Sr2ZnAs2 (#72), temperature: 600, bands: hse06, carriers: holes, doping: 19
functional: r2SCAN's bands fitted to HSE06's (with spin-orbit coupling)
HSE06+SOC band gap of the bands used: 1.04 eV

In3S2 (C2/m), temperature: 900, bands: hse06, carriers: holes, doping: 19
functional: r2SCAN's bands fitted to HSE06's (with spin-orbit coupling)
HSE06+SOC band gap of the bands used: 1.02 eV

In6S7 (hexaindium heptasulfide) (#11)
functional: r2SCAN's bands fitted to HSE06's (with spin-orbit coupling)
HSE06+SOC band gap of the bands used: 0.81 eV

Se2S (#14), temperature: 900, bands: hse06, carriers: electrons, doping: 19
functional: r2SCAN's bands fitted to HSE06's (with spin-orbit coupling)
HSE06+SOC band gap of the bands used: 2.24 eV